Computed values

1. CRhV2 (space group P6_3/mmc), neutral Rh_V center, supercell size: 32 atoms: r2SCAN near-Fermi-level density of states (DOS, window half-width ≈ 0.4 eV) 0.696 states/eV per atom
2. Sr2CaPbS4 (space group P2/m): r2SCAN lattice parameter a 7.266 angstrom, b 4.205 angstrom, unit cell dimension c 7.311 angstrom, lattice angle β of the conventional cell 109.4 °
3. MoTe4Ti (space group P-6m2), neutral Li_i center, supercell size: 24 atoms: rev-vdW-DF2 near-Fermi-level density of states (DOS, window half-width ≈ 0.4 eV) 0.401 states/eV per atom
4. CoFe4Pt (space group P2/m): r2SCAN near-Fermi-level density of states (DOS, window half-width ≈ 0.4 eV) 0.596 states/eV per atom, spin polarization near the Fermi level -56.07 %, highest spin moment of any atom 2.980 μ_B